Simulation summary

formula, space group, method, σ_abs/V for a small spherical nanoparticle in water at λ = 400–700 nm [μm²/μm³], σ_abs/V for a small spherical nanoparticle in water at λ = 700–1350 nm [μm²/μm³]
Ag₂BaPd₄, #139, DFT (r2SCAN), 17, 7.4
WMoCr2, Fm-3m, DFT (r2SCAN), 8.2, 3.3
Cu2VSe4, P-42m, r2SCAN+rVV10, 11, 3.0
Bi₂MnSr, #139, r2SCAN+rVV10, 15, 10
Ca₂GeRhSn, #12, DFT (r2SCAN), 22, 8.3
BaInMg₂Zn, #107, DFT (r2SCAN), 23, 5.9
Ru₂Sc₃Si₃, #63, DFT (r2SCAN), 13, 5.6
SrNiO3, Pm-3m, r2SCAN+U, 39, 16
NbTaW, #63, DFT (r2SCAN), 12, 5.0
Ag₄AuIn, #65, DFT (r2SCAN), 23, 1.4
SrCaAuAl, Amm2, DFT (r2SCAN), 41, 6.3
Ni₂ZnZr₂, #71, DFT (r2SCAN), 15, 4.8
CrGaRhZn, #216, DFT (r2SCAN), 17, 9.1
Mg4Ni3Sn8, P-4m2, DFT (r2SCAN), 13, 3.3
VSe2, C2/m, r2SCAN+rVV10, 15, 3.9
paramontroseite VO2, Pnma, r2SCAN+U, 7.1, 12